{"compound": "VMn2Pd5", "space_group": "Pbam", "method": "r²SCAN", "DOS(E_F) [per eV per atom]": 0.65}
{"compound": "Sr2IrCu3Sn4", "space_group": "P-4m2", "method": "r²SCAN", "DOS(E_F) [per eV per atom]": 0.46}
{"compound": "Y2MgZn4Al3", "space_group": "P-4m2", "method": "r²SCAN", "DOS(E_F) [per eV per atom]": 0.33}
{"compound": "Mn4GaSe8", "space_group": "F-43m", "method": "r²SCAN", "DOS(E_F) [per eV per atom]": 0.24}
{"compound": "Nb2PdSe5", "space_group": "C2/m", "method": "r²SCAN", "DOS(E_F) [per eV per atom]": 0.30}
{"compound": "Nb3MoTe8", "space_group": "Pm", "method": "r2SCAN+rVV10", "DOS(E_F) [per eV per atom]": 0.23}
{"compound": "NiIr2Ga3", "space_group": "P-3m1", "method": "r²SCAN", "DOS(E_F) [per eV per atom]": 0.25}
{"compound": "WPd6Al", "space_group": "P4/mmm", "method": "r²SCAN", "DOS(E_F) [per eV per atom]": 0.53}
{"compound": "Ho2Cu2In", "space_group": "P4/mbm", "method": "r²SCAN", "DOS(E_F) [per eV per atom]": 0.75}
{"compound": "LaSbP2", "space_group": "Cm", "method": "r²SCAN", "DOS(E_F) [per eV per atom]": 0.010}
{"compound": "Sc3ZrPd4", "space_group": "R-3m", "method": "r²SCAN", "DOS(E_F) [per eV per atom]": 0.72}
{"compound": "Au4GaAl", "space_group": "P4/mmm", "method": "r²SCAN", "DOS(E_F) [per eV per atom]": 0.26}
{"compound": "AgInGa2", "space_group": "C2/m", "method": "r²SCAN", "DOS(E_F) [per eV per atom]": 0.32}
{"compound": "CaAgAu2", "space_group": "P4/mmm", "method": "r²SCAN", "DOS(E_F) [per eV per atom]": 0.27}
{"compound": "LaPdAlGe2", "space_group": "I-4m2", "method": "r²SCAN", "DOS(E_F) [per eV per atom]": 0.61}
{"compound": "Zr4BN2", "space_group": "Cmcm", "method": "r²SCAN", "DOS(E_F) [per eV per atom]": 0.31}
{"compound": "TaW7", "space_group": "R-3m", "method": "r²SCAN", "DOS(E_F) [per eV per atom]": 0.35}
{"compound": "Er4Ir7Ge6", "space_group": "Im-3m", "method": "r²SCAN", "DOS(E_F) [per eV per atom]": 0.29}
{"compound": "ScMg3", "space_group": "Fm-3m", "method": "r²SCAN", "DOS(E_F) [per eV per atom]": 0.52}
{"compound": "Pd2AuAl2", "space_group": "Cmc2_1", "method": "r²SCAN", "DOS(E_F) [per eV per atom]": 0.32}
{"compound": "RbI2Br4", "space_group": "Fddd", "method": "r2SCAN+rVV10", "DOS(E_F) [per eV per atom]": 0.48}
{"compound": "MgPd6P", "space_group": "R-3", "method": "r²SCAN", "DOS(E_F) [per eV per atom]": 0.45}
{"compound": "ZrIr4Zn2Ge", "space_group": "P4/mmm", "method": "r²SCAN", "DOS(E_F) [per eV per atom]": 0.24}
{"compound": "Sc3ZnAl3Si2", "space_group": "P-62m", "method": "r²SCAN", "DOS(E_F) [per eV per atom]": 0.52}